We ran r2SCAN-D4//ωB97X-D3(BJ) on the gas-phase dissociation SO2F → SOF + O (remark: not checked against measurements) and found that its D_0 is 3.90 eV.
When the gas-phase dissociation Si(tBu)F3 → SiF3 + tBu is calculated with PBE0-D3(BJ)//ωB97X-D3(BJ) (remark: not checked against measurements), the D_0 is 3.69 eV.
We ran PBE0-D3(BJ)//ωB97X-D3(BJ) on the gas-phase dissociation Si(allyl)Me3 → Si(allyl)Me2 + CH3 (remark: not checked against measurements) and found that its D_0 is 3.63 eV.
When the gas-phase dissociation TeH(OMe) → TeH + OCH3 is calculated with r2SCAN-D4//ωB97X-D3(BJ) (remark: not checked against measurements), the D_0 is 1.81 eV.
When the gas-phase dissociation pyrimidine → C4H3N2 (SMILES [c]1cncnc1) + H is calculated with CCSD(T)//ωB97X-D3(BJ) (remark: not checked against measurements), the D_0 is 4.87 eV.
When the gas-phase dissociation ZnEt(NMe2) → ZnEt + NMe2 is calculated with B2GP-PLYP-D3(BJ)//ωB97X-D3(BJ) (remark: not checked against measurements), the D_0 is 2.92 eV.
When the gas-phase dissociation SiH3(OSiMe3) → SiH3 + OSiMe3 is calculated with PBE0-D3(BJ)//ωB97X-D3(BJ) (remark: not checked against measurements), the D_0 is 5.23 eV.
When the gas-phase dissociation Al(acac) → Al + acac (acac: acetylacetonato) is calculated with PBE0-D3(BJ)//ωB97X-D3(BJ) (remark: not checked against measurements), the D_0 is 5.05 eV.